First-principles data

Within rev-vdW-DF2, the formation of CH2OH* and H* from CH3OH* on the Ru(0001) slab with Cp preadsorbed at a surface density of 1.3 nm⁻² (1.59 nm² surface supercell) is found to have a C-H bond length in the transition state (breaking bond) of 1.47 Å, a transition-state imaginary-mode wavenumber with immobile slab atoms, sign dropped of 952 cm⁻¹, a net charge on the adsorbate at the saddle point (Bader partitioning) of -0.16 e and a ΔE_ZPE‡ for the forward reaction of -0.16 eV. hydrogen loss from adsorbed (CH3)3CNH2 ((CH3)3CNH2* → CH3C(CH2)(CH3)NH2* + H*) on the Rh(111) slab carrying 1.9 preadsorbed C5H4Me groups per nm² (1.57 nm² surface supercell) was studied in rev-vdW-DF2, where its C-H bond length in the transition state (breaking bond) equals 1.54 Å, its transition-state imaginary-mode wavenumber with immobile slab atoms, sign dropped equals 953 cm⁻¹, its net charge on the adsorbate at the saddle point (Bader partitioning) equals 0.05 e and its ΔE_ZPE‡ for the forward reaction equals -0.15 eV. the reaction MoO2(acac)2* → MoO2(CH3C(O)CC(CH3)O)(acac)* + H* on Mo(110) precovered with 1.7 acac per nm² (1.75 nm² cell, acac: acetylacetonate) was studied in rev-vdW-DF2 (remark: the barrier may be too high, as the path starts above the reactants' lowest state; the layer rearranges into a higher form than its reference, and a lower one may exist; the search may have missed a lower arrangement of the layer), where its C-H bond length in the transition state (breaking bond) equals 1.54 Å, its transition-state imaginary-mode wavenumber with immobile slab atoms, sign dropped equals 1138 cm⁻¹, its net charge on the adsorbate at the saddle point (Bader partitioning) equals -2.82 e and its ΔE_ZPE‡ for the forward reaction equals -0.20 eV.